{"compound": "PCl3 adsorbed on Si(111), with one H on each top Si atom", "system": "coverage 0.87 per nm², intact", "method": "r2SCAN+rVV10", "shortest nonbonded distance from adsorbate P to surface H [Å]": 2.72, "largest change in P-Cl bond length on adsorption [Å]": 0.004}